First-principles data

Compound, Symmetry, Functional, K_0 [GPa]
BaSn2Bi, Cm, r²SCAN+rVV10, 34
La2ZnO4, Pnma, DFT (r2SCAN), 94
ScHfGe4, Amm2, DFT (r2SCAN), 101
LuZnSn, P63mc, DFT (r2SCAN), 74
Ba3Sr3As2N2, "P6_3/mmc, hexagonal", r²SCAN+rVV10, 43
Pd4AuIn3, P4/mmm, r²SCAN+rVV10, 152
SrAu2GeSe4, "I222, orthorhombic", r²SCAN+rVV10, 33
ZnPtO3, "R-3, rhombohedral", r²SCAN+rVV10, 190
Ca3(BO3)P, P63/mmc, DFT (r2SCAN), 72
Ce5Si3, "I4/mcm, tetragonal", DFT (r2SCAN), 60
LaNiGe2, Cmcm, DFT (r2SCAN), 101
Tb2Mo2C3, "C2/m, monoclinic", DFT (r2SCAN), 165